Calculated properties

With r2SCAN meta-GGA, we obtain for Pb2B2O5 [P1] an electrons per atom (filled shells, O 2p) of 4.9 and a band centre from the valence band top (filled shells, O 2p) of -3.25 eV.

Calculations on Cs₂PrSmSe₄ [P2/m, monoclinic] with r²SCAN+rVV10 yield an electrons per atom (filled shells, Cs 5p) of 6.0, a band centre from the valence band top (filled shells, Cs 5p) of -8.10 eV, an electrons per atom (filled shells, Pr 5d) of 1.8, an electrons per atom (filled shells, Sm 5d) of 1.8, an electrons per atom (filled shells, Se 4p) of 4.9 and a band centre from the valence band top (filled shells, Se 4p) of -1.31 eV.

Calculations on AcInF6 [Fm-3m] with r2SCAN meta-GGA yield an electrons per atom (filled shells, In 5s) of 0.4, a band centre from the valence band top (filled shells, In 5s) of -3.65 eV, an electrons per atom (filled shells, In 5p) of 0.5, a band centre from the valence band top (filled shells, In 5p) of -2.09 eV, an electrons per atom (filled shells, Ac 6d) of 0.8 and a band centre from the valence band top (filled shells, Ac 6d) of -1.35 eV.

With r²SCAN+rVV10, we obtain for NbMoS₄ [P6̄m2, hexagonal] an electrons per atom (filled shells, Nb 4d) of 4.0, an electrons per atom (filled shells, Mo 4d) of 5.1, a band centre from the Fermi level (filled shells, Mo 4d) of -3.47 eV, an electrons per atom (filled shells, S 3p) of 4.3 and a band centre from the Fermi level (filled shells, S 3p) of -3.45 eV.

Calculations on AgCuGe₂Te₄ [Fmm2, orthorhombic] with r²SCAN+rVV10 yield an electrons per atom (filled shells, Ag 4d) of 9.9, a band centre from the Fermi level (filled shells, Ag 4d) of -4.26 eV, an electrons per atom (filled shells, Cu 3d) of 9.8, a band centre from the Fermi level (filled shells, Cu 3d) of -2.45 eV, an electrons per atom (filled shells, Ge 4s) of 1.6 and a band centre from the Fermi level (filled shells, Ge 4s) of -8.60 eV.

Calculations on RaGa2Te4 [I422] with r²SCAN+rVV10 yield an electrons per atom (filled shells, Ga 4s) of 1.1, a band centre from the valence band top (filled shells, Ga 4s) of -6.38 eV, an electrons per atom (filled shells, Ga 4p) of 1.9, an electrons per atom (filled shells, Te 5s) of 1.7, a band centre from the valence band top (filled shells, Te 5s) of -10.25 eV and an electrons per atom (filled shells, Te 5p) of 4.6.

Calculations on Zr₃Ag₄Zn₂ [Cccm, orthorhombic] with r2SCAN meta-GGA yield an electrons per atom (filled shells, Zr 4d) of 3.4, a band centre from the Fermi level (filled shells, Zr 4d) of -1.89 eV, an electrons per atom (filled shells, Ag 4d) of 9.7, a band centre from the Fermi level (filled shells, Ag 4d) of -5.42 eV, an electrons per atom (filled shells, Zn 3d) of 10 and a band centre from the Fermi level (filled shells, Zn 3d) of -7.55 eV.

With r2SCAN meta-GGA, we obtain for Zr₃VFe₈ [R3m, rhombohedral] an electrons per atom (filled shells, Zr 4d) of 3.2, a band centre from the Fermi level (filled shells, Zr 4d) of -2.44 eV, an electrons per atom (filled shells, V 3d) of 3.8, a band centre from the Fermi level (filled shells, V 3d) of -2.09 eV, an electrons per atom (filled shells, Fe 3d) of 6.7 and a band centre from the Fermi level (filled shells, Fe 3d) of -2.62 eV.

With r2SCAN meta-GGA, we obtain for PrSb₅O₁₂ [R3̄m, rhombohedral] an electrons per atom (filled shells, Pr 5d) of 1.1, a band centre from the valence band top (filled shells, Pr 5d) of -2.51 eV, an electrons per atom (filled shells, Sb 5s) of 1.0, a band centre from the valence band top (filled shells, Sb 5s) of -6.42 eV, an electrons per atom (filled shells, Sb 5p) of 1.2 and a band centre from the valence band top (filled shells, Sb 5p) of -3.80 eV.

With r2SCAN meta-GGA, we obtain for Ti3Ir2Ga [P4/mmm] an electrons per atom (filled shells, Ga 4p) of 2.5 and a band centre from the Fermi level (filled shells, Ga 4p) of -3.07 eV.

With r2SCAN meta-GGA, we obtain for Ba₃Sn [P6₃/m, hexagonal] an electrons per atom (filled shells, Ba 5p) of 6.0, a band centre from the Fermi level (filled shells, Ba 5p) of -14.82 eV, an electrons per atom (filled shells, Sn 5s) of 1.8, a band centre from the Fermi level (filled shells, Sn 5s) of -6.97 eV, an electrons per atom (filled shells, Sn 5p) of 4.4 and a band centre from the Fermi level (filled shells, Sn 5p) of -1.65 eV.

Calculations on LaInO₃ [P6₃/mmc, hexagonal] with r2SCAN meta-GGA yield an electrons per atom (filled shells, In 5p) of 0.7, a band centre from the valence band top (filled shells, In 5p) of -2.26 eV, an electrons per atom (filled shells, O 2p) of 4.9 and a band centre from the valence band top (filled shells, O 2p) of -1.30 eV.

Calculations on V₅Ga₅Al₂ [C2/m, monoclinic] with r2SCAN meta-GGA yield an electrons per atom (filled shells, Al 3p) of 2.1 and a band centre from the Fermi level (filled shells, Al 3p) of -4.45 eV.

Calculations on NaMgMnCl₆ [C2/c, monoclinic] with r²SCAN+U yield an electrons per atom (filled shells, Mn 3d) of 5.0, a band centre from the valence band top (filled shells, Mn 3d) of -3.77 eV, an electrons per atom (filled shells, Cl 3p) of 5.6 and a band centre from the valence band top (filled shells, Cl 3p) of -2.03 eV.

With r2SCAN meta-GGA, we obtain for cementite-type Ni₃C an electrons per atom (filled shells, Ni 3d) of 8.7, a band centre from the Fermi level (filled shells, Ni 3d) of -2.19 eV, an electrons per atom (filled shells, C 2p) of 3.5 and a band centre from the Fermi level (filled shells, C 2p) of -6.02 eV.

Calculations on TlSc₂F₇ [Cmmm, orthorhombic] with r2SCAN meta-GGA yield an electrons per atom (filled shells, F 2p) of 5.6 and a band centre from the valence band top (filled shells, F 2p) of -3.04 eV.

With r²SCAN+rVV10, we obtain for C₂₂H₂₄N₂O₆ [P1̄, triclinic] an electrons per atom (filled shells, N 2p) of 3.4 and a band centre from the valence band top (filled shells, N 2p) of -5.91 eV.

With r2SCAN meta-GGA, we obtain for L10 CuAu [P4/mmm] an electrons per atom (filled shells, Cu 3d) of 9.8, a band centre from the Fermi level (filled shells, Cu 3d) of -2.55 eV, an electrons per atom (filled shells, Au 5d) of 9.7 and a band centre from the Fermi level (filled shells, Au 5d) of -4.88 eV.

Calculations on Li₂CaGeBr₆ [C2/c, monoclinic] with r²SCAN+rVV10 yield an electrons per atom (filled shells, Ge 4s) of 1.9, a band centre from the valence band top (filled shells, Ge 4s) of -5.82 eV, an electrons per atom (filled shells, Ge 4p) of 1.6, an electrons per atom (filled shells, Br 4p) of 5.6 and a band centre from the valence band top (filled shells, Br 4p) of -1.99 eV.

Calculations on RbEuPS₄ [P2₁/m, monoclinic] with r²SCAN+rVV10 yield an electrons per atom (filled shells, Rb 4p) of 6.0, a band centre from the valence band top (filled shells, Rb 4p) of -12.47 eV, an electrons per atom (filled shells, Eu 5d) of 1.3, an electrons per atom (filled shells, Eu 4f) of 6.9, a band centre from the valence band top (filled shells, Eu 4f) of -0.11 eV and an electrons per atom (filled shells, P 3p) of 2.8.

Calculations on Y₂In₃ [Fdd2, orthorhombic] with r2SCAN meta-GGA yield an electrons per atom (filled shells, Y 4d) of 2.0, a band centre from the Fermi level (filled shells, Y 4d) of -1.73 eV, an electrons per atom (filled shells, In 5s) of 1.1, a band centre from the Fermi level (filled shells, In 5s) of -5.70 eV, an electrons per atom (filled shells, In 5p) of 2.2 and a band centre from the Fermi level (filled shells, In 5p) of -2.57 eV.

Calculations on C₁₉H₁₅NO₂ [P1̄, triclinic] with r²SCAN+rVV10 yield an electrons per atom (filled shells, C 2p) of 2.8, a band centre from the valence band top (filled shells, C 2p) of -5.42 eV, an electrons per atom (filled shells, H 1s) of 0.7, a band centre from the valence band top (filled shells, H 1s) of -6.53 eV, an electrons per atom (filled shells, O 2p) of 4.5 and a band centre from the valence band top (filled shells, O 2p) of -5.21 eV.

With r2SCAN meta-GGA, we obtain for La₂IrAu₃Ge₄ [P4mm, tetragonal] an electrons per atom (filled shells, La 5d) of 2.2, a band centre from the Fermi level (filled shells, La 5d) of -2.64 eV, an electrons per atom (filled shells, La 4f) of 0.2, a band centre from the Fermi level (filled shells, La 4f) of -1.91 eV, an electrons per atom (filled shells, Ir 5d) of 8.1 and a band centre from the Fermi level (filled shells, Ir 5d) of -3.03 eV.

With r2SCAN meta-GGA, we obtain for Y3CuGe3 [C2/m] an electrons per atom (filled shells, Ge 4p) of 3.1 and a band centre from the Fermi level (filled shells, Ge 4p) of -2.81 eV.

With r2SCAN meta-GGA, we obtain for Gd₄Al₄O₁₁ [Pm, monoclinic] an electrons per atom (filled shells, Gd 5d) of 1.3, a band centre from the valence band top (filled shells, Gd 5d) of -5.66 eV, an electrons per atom (filled shells, Gd 4f) of 7.1, a band centre from the valence band top (filled shells, Gd 4f) of -5.68 eV, an electrons per atom (filled shells, Al 3p) of 0.8 and a band centre from the valence band top (filled shells, Al 3p) of -6.45 eV.

With r²SCAN+rVV10, we obtain for C₁₀H₉ClN₂O₆ [P1̄, triclinic] an electrons per atom (filled shells, N 2p) of 1.8, a band centre from the valence band top (filled shells, N 2p) of -7.35 eV, an electrons per atom (filled shells, Cl 3p) of 5.0 and a band centre from the valence band top (filled shells, Cl 3p) of -2.76 eV.

Calculations on LaRh₂B₂N [I4/mmm, tetragonal] with r2SCAN meta-GGA yield an electrons per atom (filled shells, B 2p) of 2.1, a band centre from the Fermi level (filled shells, B 2p) of -4.96 eV, an electrons per atom (filled shells, N 2p) of 4.1 and a band centre from the Fermi level (filled shells, N 2p) of -5.86 eV.

With r²SCAN+rVV10, we obtain for C12H12CoN10O2S2 [P21/c] an electrons per atom (filled shells, Co 3d) of 7.2, a band centre from the valence band top (filled shells, Co 3d) of -2.04 eV, an electrons per atom (filled shells, C 2p) of 2.3, a band centre from the valence band top (filled shells, C 2p) of -6.24 eV, an electrons per atom (filled shells, O 2p) of 5.0 and a band centre from the valence band top (filled shells, O 2p) of -5.85 eV.

Calculations on (NH4)4(HTeOF3)(HTeSO5F3)(SO4) [P1] with r²SCAN+rVV10 yield an electrons per atom (filled shells, F 2p) of 5.6 and a band centre from the valence band top (filled shells, F 2p) of -3.34 eV.

With r2SCAN meta-GGA, we obtain for Sc₄Ir₂In₅ [P2/m, monoclinic] an electrons per atom (filled shells, In 5p) of 2.2 and a band centre from the Fermi level (filled shells, In 5p) of -2.78 eV.

With r2SCAN meta-GGA, we obtain for Sc₃Ir₂Ga [P4/mmm, tetragonal] an electrons per atom (filled shells, Ga 4p) of 2.5 and a band centre from the Fermi level (filled shells, Ga 4p) of -2.76 eV.

With r2SCAN meta-GGA, we obtain for CrMnP₂ [Pmn2₁, orthorhombic] an electrons per atom (filled shells, Cr 3d) of 5.1, a band centre from the Fermi level (filled shells, Cr 3d) of -2.61 eV, an electrons per atom (filled shells, Mn 3d) of 5.6, a band centre from the Fermi level (filled shells, Mn 3d) of -3.34 eV, an electrons per atom (filled shells, P 3p) of 3.8 and a band centre from the Fermi level (filled shells, P 3p) of -4.20 eV.